WMo (Cmmm), (010) surface, 8.9 Å film / PBEsol / average DOS within approximately ±0.2 eV of the Fermi level: 0.797 states/eV per atom
ruthenium metal (Ru), film, in (0001) orientation,, thickness ~9 Å, Mo replacing the outermost Ru atoms / PBE / average DOS within approximately ±0.2 eV of the Fermi level: 0.917 states/eV per atom
orthorhombic VWN₂ (Imm2, orthorhombic), (100) surface, slab thickness = 7.1 Å / r²SCAN / average DOS within approximately ±0.2 eV of the Fermi level: 0.505 states/eV per atom
HfZr2N3 (P-3m1), (10-10) surface, 5.5 Å film / vdW-DF-cx / average DOS within approximately ±0.2 eV of the Fermi level: 0.477 states/eV per atom
orthorhombic Ru₃Pt (Imm2, orthorhombic) / r2SCAN+SOC / average DOS within approximately ±0.2 eV of the Fermi level: 1.042 states/eV per atom / average electron speed at the Fermi level: 3.864 10⁵ m/s
MgAl2 (Cmmm) / PBE / average DOS within approximately ±0.2 eV of the Fermi level: 0.393 states/eV per atom
PtPdSi (P-62m), (10-10) surface, 5.6 Å film / PBEsol / average DOS within approximately ±0.2 eV of the Fermi level: 0.425 states/eV per atom
cubic LiPd₂Sn (Fm-3m, cubic), (110) surface, slab thickness = 9.0 Å / RPBE (remark: doubtful) / average DOS within approximately ±0.2 eV of the Fermi level: 0.335 states/eV per atom
orthorhombic W₂Mo (Fmmm, orthorhombic), (010) surface, slab thickness = 4.5 Å / PBE / average DOS within approximately ±0.2 eV of the Fermi level: 0.989 states/eV per atom
orthorhombic TiCoSi (Pnma, orthorhombic), (100) surface, slab thickness = 9.1 Å / PBEsol / average DOS within approximately ±0.2 eV of the Fermi level: 0.806 states/eV per atom
tetragonal Ag₃Al (I4/mmm, tetragonal), (100) surface, slab thickness = 8.0 Å / WC (remark: doubtful: the k-mesh, or the interpolation on it, may be too coarse) / average DOS within approximately ±0.2 eV of the Fermi level: 0.384 states/eV per atom
rhombohedral TiCrC₂ (R-3m, rhombohedral), (11-20) surface, slab thickness = 4.4 Å / RPBE (remark: doubtful) / average DOS within approximately ±0.2 eV of the Fermi level: 0.546 states/eV per atom
rock-salt HfC (Fm-3m), (001) surface, 4.6 Å film / PBEsol / average DOS within approximately ±0.2 eV of the Fermi level: 0.132 states/eV per atom
AuCdSn₂, film, in (10-10) orientation,, about 12 Å thick, orientation given in the ordered crystal's axes, with antimony in place of the outermost tin / PBE (remark: doubtful) / average DOS within approximately ±0.2 eV of the Fermi level: 0.424 states/eV per atom
MgAg2La, (110) film, about 10 Å thick (on the ordered crystal's own axes), with Y for the outermost La / PBEsol / average DOS within approximately ±0.2 eV of the Fermi level: 0.760 states/eV per atom
monoclinic SnGeSe₄ (P2/m, monoclinic) / LDA (remark: doubtful) / average DOS within approximately ±0.2 eV of the Fermi level: 0.190 states/eV per atom
1T-nickel ditelluride (P-3m1, trigonal), (11-20) surface, slab thickness = 9.7 Å / PBE / average DOS within approximately ±0.2 eV of the Fermi level: 0.572 states/eV per atom
Y3Ag2, (100) film, about 8 Å thick, with Li for the outermost Ag / LDA / average DOS within approximately ±0.2 eV of the Fermi level: 1.361 states/eV per atom
orthorhombic Ti₃CoPd₂Ge₃ (Amm2, orthorhombic) / r²SCAN / average DOS within approximately ±0.2 eV of the Fermi level: 0.704 states/eV per atom
elemental silver (Ag), (111) surface, slab thickness = 18.7 Å / PBE+D3 / average DOS within approximately ±0.2 eV of the Fermi level: 0.272 states/eV per atom
CuSn₄, film, in (110) orientation,, ~8 Å thick / PBEsol (remark: doubtful) / average DOS within approximately ±0.2 eV of the Fermi level: 0.401 states/eV per atom
rhombohedral HgCd (R-3m, rhombohedral), (11-20) surface, slab thickness = 10.6 Å / PBEsol / average DOS within approximately ±0.2 eV of the Fermi level: 0.377 states/eV per atom
Ni, (10-10) film, about 9 Å thick, with Au for the outermost Ni / PBE / average DOS within approximately ±0.2 eV of the Fermi level: 1.602 states/eV per atom / spin polarization near the Fermi level: -79.47 % / largest local spin magnetic moment μ_spin: 0.672 Bohr magnetons
orthorhombic Ta₃CN₂ (Amm2, orthorhombic), (010) surface, slab thickness = 18.3 Å / LDA / average DOS within approximately ±0.2 eV of the Fermi level: 0.356 states/eV per atom
orthorhombic CoNiGeSi (Pmc2₁, orthorhombic), (010) surface, slab thickness = 17.5 Å / PBEsol / average DOS within approximately ±0.2 eV of the Fermi level: 0.358 states/eV per atom
hexagonal rhenium diboride (P6₃/mmc, hexagonal), (10-10) surface, slab thickness = 10.1 Å / PBE / average DOS within approximately ±0.2 eV of the Fermi level: 0.284 states/eV per atom
trigonal PdInSn₂ (P-3m1, trigonal), (11-20) surface, slab thickness = 6.7 Å / PBE / average DOS within approximately ±0.2 eV of the Fermi level: 0.525 states/eV per atom
tetragonal Ni₃Fe (I4/mmm, tetragonal), (100) surface, slab thickness = 7.0 Å / PBEsol / average DOS within approximately ±0.2 eV of the Fermi level: 1.103 states/eV per atom / spin polarization near the Fermi level: -68.72 % / largest local spin magnetic moment μ_spin: 2.973 Bohr magnetons
cubic MoNiSi (F-43m, cubic) / BLYP / average DOS within approximately ±0.2 eV of the Fermi level: 1.122 states/eV per atom / average electron speed at the Fermi level: 1.997 10⁵ m/s / spin polarization near the Fermi level: 16.34 % / largest local spin magnetic moment μ_spin: 0.939 Bohr magnetons
zinc-blende SnGe / MS2 (remark: doubtful) / average DOS within approximately ±0.2 eV of the Fermi level: 0.017 states/eV per atom
Ag2CuAl (P3m1) / PBEsol / average DOS within approximately ±0.2 eV of the Fermi level: 0.202 states/eV per atom / modulus of rigidity (Hill average): 43.46 GPa / aggregate Young's modulus Y (VRH): 116.5 GPa / elastic stiffness coefficient c11: 180.7 GPa / elastic stiffness coefficient c12: 95.49 GPa / elastic stiffness coefficient c13: 84.35 GPa
hcp cadmium metal (P6₃/mmc, hexagonal), (0001) surface, slab thickness = 13.2 Å / PW91 / average DOS within approximately ±0.2 eV of the Fermi level: 0.225 states/eV per atom